DFT results

Formula; Symmetry; Case; Method; Strain component in the direction normal to (11-20) [%]
NiAs-type CrTe; P63/mmc; -1.2% biaxial strain in the (11-20) plane; PBEsol; 0.513
NiMnP; P-62m, no. 189; +1.6% biaxial strain in the (11-20) plane; PBEsol; -1.390
Al3Ta2C4; P63/mmc, no. 194; -2% biaxial strain in the (11-20) plane; r2SCAN; 1.431
VMoC; P3m1; +1% biaxial strain in the (11-20) plane; PBE; -0.493
δ-Pd2Al3; P-3m1; +1.5% biaxial strain in the (11-20) plane; PBEsol; -1.243
ScInCu2O4; P-3m1, no. 164; +0.75% biaxial strain in the (11-20) plane; PBE; -0.654
Ta4CN; P312, no. 149; -1.6% biaxial strain in the (11-20) plane; PBEsol; 1.357
ZrNiAl; P-62m; -1% biaxial strain in the (11-20) plane; PBE; 0.924